Calculated properties

| Compound | System | Functional | Remark | Bader charge QB of hydrogen [e] | Approximate partial atomic volume of hydrogen [Å^3] | Maximum host-atom displacement (Ru atom) [Å] |
|---|---|---|---|---|---|---|
| single H atom inserted into amorphous Ru72B28 | in one cell, at the highest saddle of the easiest endless path, with nearby atoms Ru 1.71, Ru 1.74, Ru 1.76, B 1.93 Å away | r2SCAN | a learned potential made the glass | -0.20 | 3.6 | 0.28 |